Crystal	System	Functional	Remark	Result
gaseous P(iPr)3	name: triisopropylphosphine	binary-encounter-Bethe (BEB) theory on G0W0 levels//ωB97X-D3(BJ)	not checked against measurements	electron-impact total ionization cross section (TICS) at 10 eV 0.518 Å²; electron-impact total ionization cross section (TICS) at 12 eV 1.46 Å²; electron-impact total ionization cross section (TICS) at 15 eV 4.73 Å²; electron-impact total ionization cross section (TICS) at 20 eV 12.0 Å²; electron-impact total ionization cross section (TICS) at 30 eV 22.3 Å²; electron-impact total ionization cross section (TICS) at 50 eV 30.1 Å²
gaseous RhO2	name: rhodium dioxide	binary-encounter-Bethe (BEB) theory on G0W0 levels//ωB97X-D3(BJ)	not checked against measurements	electron-impact total ionization cross section (TICS) at 10 eV 0.00328 Å²; electron-impact total ionization cross section (TICS) at 12 eV 0.145 Å²; electron-impact total ionization cross section (TICS) at 15 eV 0.914 Å²; electron-impact total ionization cross section (TICS) at 20 eV 2.59 Å²; electron-impact total ionization cross section (TICS) at 30 eV 4.99 Å²; electron-impact total ionization cross section (TICS) at 50 eV 7.22 Å²
gaseous B(vinyl)	name: vinylboron	binary-encounter-Bethe (BEB) theory on G0W0 levels//ωB97X-D3(BJ)	not checked against measurements	electron-impact total ionization cross section (TICS) at 10 eV 0.248 Å²; electron-impact total ionization cross section (TICS) at 12 eV 0.691 Å²; electron-impact total ionization cross section (TICS) at 15 eV 1.56 Å²; electron-impact total ionization cross section (TICS) at 20 eV 3.10 Å²; electron-impact total ionization cross section (TICS) at 30 eV 5.35 Å²; electron-impact total ionization cross section (TICS) at 50 eV 7.02 Å²
gaseous W(iPr)Cl5	name: pentachloro(isopropyl)tungsten	binary-encounter-Bethe (BEB) theory on G0W0 levels//ωB97X-D3(BJ)	not checked against measurements	electron-impact total ionization cross section (TICS) at 10 eV 0.0216 Å²; electron-impact total ionization cross section (TICS) at 12 eV 0.853 Å²; electron-impact total ionization cross section (TICS) at 15 eV 4.63 Å²; electron-impact total ionization cross section (TICS) at 20 eV 12.4 Å²; electron-impact total ionization cross section (TICS) at 30 eV 22.6 Å²; electron-impact total ionization cross section (TICS) at 50 eV 30.3 Å²
gaseous GeH(NH2)3	name: triaminogermane	binary-encounter-Bethe (BEB) theory on G0W0 levels//ωB97X-D3(BJ)	not checked against measurements	electron-impact total ionization cross section (TICS) at 10 eV 0.0824 Å²; electron-impact total ionization cross section (TICS) at 12 eV 0.705 Å²; electron-impact total ionization cross section (TICS) at 15 eV 2.07 Å²; electron-impact total ionization cross section (TICS) at 20 eV 4.70 Å²; electron-impact total ionization cross section (TICS) at 30 eV 8.52 Å²; electron-impact total ionization cross section (TICS) at 50 eV 11.7 Å²
gaseous TiFCl	name: chlorofluorotitanium	binary-encounter-Bethe (BEB) theory on G0W0 levels//ωB97X-D3(BJ)	not checked against measurements	electron-impact total ionization cross section (TICS) at 10 eV 0.144 Å²; electron-impact total ionization cross section (TICS) at 12 eV 0.379 Å²; electron-impact total ionization cross section (TICS) at 15 eV 1.47 Å²; electron-impact total ionization cross section (TICS) at 20 eV 3.43 Å²; electron-impact total ionization cross section (TICS) at 30 eV 5.93 Å²; electron-impact total ionization cross section (TICS) at 50 eV 7.96 Å²
gaseous In(NH2)	name: amidoindium	binary-encounter-Bethe (BEB) theory on Hartree-Fock orbitals with an ωB97M-V threshold	not checked against measurements	electron-impact total ionization cross section (TICS) at 10 eV 0.547 Å²; electron-impact total ionization cross section (TICS) at 12 eV 1.35 Å²; electron-impact total ionization cross section (TICS) at 15 eV 2.37 Å²; electron-impact total ionization cross section (TICS) at 20 eV 3.87 Å²
gaseous Si(nPr)Cl	name: chloro(propyl)silicon	binary-encounter-Bethe (BEB) theory on G0W0 levels//ωB97X-D3(BJ)	not checked against measurements	electron-impact total ionization cross section (TICS) at 10 eV 0.269 Å²; electron-impact total ionization cross section (TICS) at 12 eV 0.750 Å²; electron-impact total ionization cross section (TICS) at 15 eV 2.71 Å²; electron-impact total ionization cross section (TICS) at 20 eV 6.54 Å²; electron-impact total ionization cross section (TICS) at 30 eV 11.7 Å²; electron-impact total ionization cross section (TICS) at 50 eV 15.5 Å²
gaseous WCl5(SMe2)	name: pentachloro(dimethyl sulfide)tungsten	binary-encounter-Bethe (BEB) theory on G0W0 levels//ωB97X-D3(BJ)	not checked against measurements	electron-impact total ionization cross section (TICS) at 10 eV 0.149 Å²; electron-impact total ionization cross section (TICS) at 12 eV 1.27 Å²; electron-impact total ionization cross section (TICS) at 15 eV 5.47 Å²; electron-impact total ionization cross section (TICS) at 20 eV 13.5 Å²; electron-impact total ionization cross section (TICS) at 30 eV 24.1 Å²; electron-impact total ionization cross section (TICS) at 50 eV 31.9 Å²
gaseous SnH3Ph	name: trihydrido(phenyl)tin	binary-encounter-Bethe (BEB) theory on G0W0 levels//ωB97X-D3(BJ)	not checked against measurements	electron-impact total ionization cross section (TICS) at 10 eV 0.237 Å²; electron-impact total ionization cross section (TICS) at 12 eV 1.18 Å²; electron-impact total ionization cross section (TICS) at 15 eV 3.75 Å²; electron-impact total ionization cross section (TICS) at 20 eV 8.25 Å²; electron-impact total ionization cross section (TICS) at 30 eV 14.4 Å²; electron-impact total ionization cross section (TICS) at 50 eV 18.8 Å²
gaseous MoOBr3	name: tribromooxomolybdenum	binary-encounter-Bethe (BEB) theory on G0W0 levels//ωB97X-D3(BJ)	not checked against measurements	electron-impact total ionization cross section (TICS) at 10 eV 0.0879 Å²; electron-impact total ionization cross section (TICS) at 12 eV 0.678 Å²; electron-impact total ionization cross section (TICS) at 15 eV 3.50 Å²; electron-impact total ionization cross section (TICS) at 20 eV 8.17 Å²; electron-impact total ionization cross section (TICS) at 30 eV 13.8 Å²; electron-impact total ionization cross section (TICS) at 50 eV 17.8 Å²
gaseous BCl2(hmds)	name: (bis(trimethylsilyl)amino)dichloroborane	binary-encounter-Bethe (BEB) theory on Hartree-Fock orbitals with an ωB97M-V threshold	not checked against measurements	electron-impact total ionization cross section (TICS) at 10 eV 0.0872 Å²; electron-impact total ionization cross section (TICS) at 12 eV 0.421 Å²; electron-impact total ionization cross section (TICS) at 15 eV 2.89 Å²; electron-impact total ionization cross section (TICS) at 20 eV 10.4 Å²; electron-impact total ionization cross section (TICS) at 30 eV 21.2 Å²; electron-impact total ionization cross section (TICS) at 50 eV 30.2 Å²
gaseous AlHI2	name: hydridodiiodoaluminium	binary-encounter-Bethe (BEB) theory on G0W0 levels//ωB97X-D3(BJ)	not checked against measurements	electron-impact total ionization cross section (TICS) at 10 eV 0.00663 Å²; electron-impact total ionization cross section (TICS) at 12 eV 1.36 Å²; electron-impact total ionization cross section (TICS) at 15 eV 4.30 Å²; electron-impact total ionization cross section (TICS) at 20 eV 8.20 Å²; electron-impact total ionization cross section (TICS) at 30 eV 12.4 Å²; electron-impact total ionization cross section (TICS) at 50 eV 14.5 Å²
gaseous GeMe(NH2)3	name: triamino(methyl)germane	binary-encounter-Bethe (BEB) theory on G0W0 levels//ωB97X-D3(BJ)	not checked against measurements	electron-impact total ionization cross section (TICS) at 10 eV 0.139 Å²; electron-impact total ionization cross section (TICS) at 12 eV 0.828 Å²; electron-impact total ionization cross section (TICS) at 15 eV 2.42 Å²; electron-impact total ionization cross section (TICS) at 20 eV 5.76 Å²; electron-impact total ionization cross section (TICS) at 30 eV 10.5 Å²; electron-impact total ionization cross section (TICS) at 50 eV 14.4 Å²
gaseous MoOS2	name: oxodisulfidomolybdenum	binary-encounter-Bethe (BEB) theory on G0W0 levels//ωB97X-D3(BJ)	not checked against measurements	electron-impact total ionization cross section (TICS) at 10 eV 0.125 Å²; electron-impact total ionization cross section (TICS) at 12 eV 1.14 Å²; electron-impact total ionization cross section (TICS) at 15 eV 3.45 Å²; electron-impact total ionization cross section (TICS) at 20 eV 6.84 Å²; electron-impact total ionization cross section (TICS) at 30 eV 11.1 Å²; electron-impact total ionization cross section (TICS) at 50 eV 14.0 Å²
gaseous TiCpBr3	name: tribromo(cyclopentadienyl)titanium	binary-encounter-Bethe (BEB) theory on G0W0 levels//ωB97X-D3(BJ)	not checked against measurements	electron-impact total ionization cross section (TICS) at 10 eV 0.219 Å²; electron-impact total ionization cross section (TICS) at 12 eV 1.98 Å²; electron-impact total ionization cross section (TICS) at 15 eV 6.21 Å²; electron-impact total ionization cross section (TICS) at 20 eV 12.8 Å²; electron-impact total ionization cross section (TICS) at 30 eV 21.2 Å²; electron-impact total ionization cross section (TICS) at 50 eV 27.3 Å²
gaseous Nb(SiMe3)Cl4	name: tetrachloro(trimethylsilyl)niobium	binary-encounter-Bethe (BEB) theory on Hartree-Fock orbitals with an ωB97M-V threshold	not checked against measurements	electron-impact total ionization cross section (TICS) at 10 eV 0.203 Å²; electron-impact total ionization cross section (TICS) at 12 eV 0.559 Å²; electron-impact total ionization cross section (TICS) at 15 eV 2.84 Å²; electron-impact total ionization cross section (TICS) at 20 eV 9.56 Å²; electron-impact total ionization cross section (TICS) at 30 eV 18.7 Å²; electron-impact total ionization cross section (TICS) at 50 eV 26.0 Å²
gaseous Al(NMe2)3	name: tris(dimethylamido)aluminium	binary-encounter-Bethe (BEB) theory on G0W0 levels//ωB97X-D3(BJ)	not checked against measurements	electron-impact total ionization cross section (TICS) at 10 eV 0.859 Å²; electron-impact total ionization cross section (TICS) at 12 eV 1.98 Å²; electron-impact total ionization cross section (TICS) at 15 eV 4.68 Å²; electron-impact total ionization cross section (TICS) at 20 eV 11.1 Å²; electron-impact total ionization cross section (TICS) at 30 eV 20.5 Å²; electron-impact total ionization cross section (TICS) at 50 eV 27.8 Å²
gaseous GaMe2(NC4H8)	name: dimethyl(pyrrolidino)gallium	binary-encounter-Bethe (BEB) theory on G0W0 levels//ωB97X-D3(BJ)	not checked against measurements	electron-impact total ionization cross section (TICS) at 10 eV 0.361 Å²; electron-impact total ionization cross section (TICS) at 12 eV 1.13 Å²; electron-impact total ionization cross section (TICS) at 15 eV 3.62 Å²; electron-impact total ionization cross section (TICS) at 20 eV 8.84 Å²; electron-impact total ionization cross section (TICS) at 30 eV 16.3 Å²; electron-impact total ionization cross section (TICS) at 50 eV 22.2 Å²
gaseous PMe2(NiPr2)	name: (diisopropylamino)dimethylphosphine	binary-encounter-Bethe (BEB) theory on G0W0 levels//ωB97X-D3(BJ)	not checked against measurements	electron-impact total ionization cross section (TICS) at 10 eV 0.730 Å²; electron-impact total ionization cross section (TICS) at 12 eV 1.63 Å²; electron-impact total ionization cross section (TICS) at 15 eV 4.65 Å²; electron-impact total ionization cross section (TICS) at 20 eV 11.7 Å²; electron-impact total ionization cross section (TICS) at 30 eV 21.7 Å²; electron-impact total ionization cross section (TICS) at 50 eV 29.5 Å²
gaseous AsMe2(NCO)	name: (isocyanato)dimethylarsine	binary-encounter-Bethe (BEB) theory on G0W0 levels//ωB97X-D3(BJ)	not checked against measurements	electron-impact total ionization cross section (TICS) at 10 eV 0.107 Å²; electron-impact total ionization cross section (TICS) at 12 eV 0.589 Å²; electron-impact total ionization cross section (TICS) at 15 eV 1.85 Å²; electron-impact total ionization cross section (TICS) at 20 eV 5.07 Å²; electron-impact total ionization cross section (TICS) at 30 eV 9.85 Å²; electron-impact total ionization cross section (TICS) at 50 eV 13.8 Å²
gaseous WF2(OH)	name: difluoro(hydroxo)tungsten	binary-encounter-Bethe (BEB) theory on G0W0 levels//ωB97X-D3(BJ)	not checked against measurements; a ground state's spin is unsure	electron-impact total ionization cross section (TICS) at 10 eV 0.224 Å²; electron-impact total ionization cross section (TICS) at 12 eV 0.630 Å²; electron-impact total ionization cross section (TICS) at 15 eV 1.32 Å²; electron-impact total ionization cross section (TICS) at 20 eV 3.17 Å²; electron-impact total ionization cross section (TICS) at 30 eV 5.95 Å²; electron-impact total ionization cross section (TICS) at 50 eV 8.49 Å²
gaseous PMe2(OtBu)	name: (tert-butoxy)dimethylphosphine	binary-encounter-Bethe (BEB) theory on G0W0 levels//ωB97X-D3(BJ)	not checked against measurements	electron-impact total ionization cross section (TICS) at 10 eV 0.328 Å²; electron-impact total ionization cross section (TICS) at 12 eV 0.987 Å²; electron-impact total ionization cross section (TICS) at 15 eV 3.11 Å²; electron-impact total ionization cross section (TICS) at 20 eV 8.49 Å²; electron-impact total ionization cross section (TICS) at 30 eV 16.2 Å²; electron-impact total ionization cross section (TICS) at 50 eV 22.4 Å²
gaseous SnMe2Br	name: bromodimethyltin	binary-encounter-Bethe (BEB) theory on G0W0 levels//ωB97X-D3(BJ)	not checked against measurements	electron-impact total ionization cross section (TICS) at 10 eV 0.308 Å²; electron-impact total ionization cross section (TICS) at 12 eV 1.41 Å²; electron-impact total ionization cross section (TICS) at 15 eV 3.57 Å²; electron-impact total ionization cross section (TICS) at 20 eV 7.48 Å²; electron-impact total ionization cross section (TICS) at 30 eV 12.2 Å²; electron-impact total ionization cross section (TICS) at 50 eV 15.3 Å²